DFT results

[HISS + transition-state theory with a kT/h prefactor] non-defect O atom near the interface of a-In3GaZn2O8 with an a-Al2O3 overlayer, 0.4 Å into the amorphous Al2O3 from interface 1, total charge +1, reaction: O-H → H on another O, sought towards the channel's middle (remark: one path at one site in one model; may include a change elsewhere in the stack; not checked against measurements): log10(k_reverse [s⁻¹]) at 125 °C, incl. ZPE = 0.3, log10(k_reverse [s⁻¹]) at 400 °C, incl. ZPE = 5.7
[PBEsol at r2SCAN's lattice] monoclinic ZrO2 [P21/c], interstitial N, charge +3, C1 symmetry, local vibrational mode: the 3rd highest of 3 (remark: its lab check passed, but had no case like this): harmonic vibrational wavenumber = 856 cm^-1
[HSE06 on r2SCAN+rVV10 geometries] tetragonal (P42/nmc) Hf0.5Zr0.5O2 with Ba on 6.25% of the cation sites and compensating vacancies on 3.12% of the O sites, stress-free, one quasi-random Hf15Zr15Ba2O62 cell (remark: the same calculation in r2SCAN+rVV10 missed its lab check; the tetragonal cell is distorted, and is tetragonal only on average): total energy difference with respect to the polar Pca2_1 polymorph = -9.5 meV per formula unit
[rev-vdW-DF2] the reaction SiF* + H* → HF* + Si* on Ni/Si-terminated NiSi(111): dTS(F-Si), breaking bond = 2.04 Å, forming F-H bond distance at the TS = 1.12 Å, rigid-slab imaginary frequency at the first-order saddle point, given as a positive number = 719 cm^-1, transition-state net Bader charge of the adsorbate = 0.03 e, ΔZPE‡ (forward) = -0.09 eV
[r2SCAN on r2SCAN+rVV10 geometries] pristine Rh(111), Si atom (in Cl3Si; bonded to 3 Cl, and to Rh of the surface) of reacted SiCl4 (split into Cl3Si (on Rh) and Cl (on Rh)), at a coverage of 1.01/nm² (remark: other products may be lower): Bader charge on Si in the ground state = 2.27 e, Bader atomic charge q(Si) in the core-hole final state, hole charge counted = 1.36 e, Bader electron gain ΔN of the adsorbate in response to core ionization (overestimates the transferred charge) = 1.25
[ωB97M-V//ωB97X-D3(BJ)] the gas-phase ion-pair formation e⁻ + MnF → Mn⁺ + F⁻ + e⁻ (remark: not checked against measurements): thermochemical threshold at 0 K = 8.63 eV
[RPBE + defect scattering theory] Ag [Fm-3m], Sb on Ag's site: residual resistivity increase per at.% of defects, dilute limit = 7.32 μΩ cm per at.%
[ωB97M-V/SMD//B3LYP-D4 with 12 explicit outer waters] aqueous [Hf(NO2)(OH)3(H2O)3], capped octahedral, singlet, ligand bound by 1 O; ligand, in any protonation state: nitrite: net IAO charge on the outer-sphere waters = -0.07 e
[ωB97M-V/SMD//B3LYP-D4] fourth intermediate in the aqueous cleavage of the Si-N bond of SiF3-N(SiH3)2 (a cluster model of silicon nitride) by water (helped by F⁻), 3 further explicit waters, etchant at 1 mol/L, associative path; at this point: adduct: WBI of the Si–N bond to the leaving group = 0.71, IAO-derived charge of the silicon center = 1.96 e, IAO charge q(N) of the leaving atom = -1.33 e, WBI of the newly formed Si–O bond = 0.65
[HSE06 (partly with r2SCAN force constants) + T-matrix and Boltzmann transport] c-BN, oxygen at an interstitial site, 1×10²⁰ cm⁻³ of defects in the -2 charge state, neglecting phonon-carrier scattering (remark: the same calculation in r2SCAN missed its lab check on dopants that give free carriers; the defect's scattering is probably a little low): lattice thermal conductivity κL at 200 K = 630 W/(m·K), lattice thermal conductivity κL at 400 K = 253 W/(m·K), lattice thermal conductivity κL at 600 K = 204 W/(m·K)
[PBEsol on r2SCAN geometries] NiAl [Pm-3m], germanium diffusion by exchange with a vacancy, occupying the Ni lattice site, associated with a missing Ni atom (remark: not checked against measurements; an upper bound; activation energies built on it missed their lab check): migration barrier in all three dimensions = 2.62 eV, peak energy of the highest impurity–vacancy exchange step, measured from the most strongly bound impurity–vacancy pair = 1.91 eV
[RPBE//rev-vdW-DF2] surface reaction CF3C(O)O_ads → CF3CO_ads + O_ads on single-crystal Ir(111) (remark: not checked against measurements): ΔrE for separately adsorbed species = 0.57 eV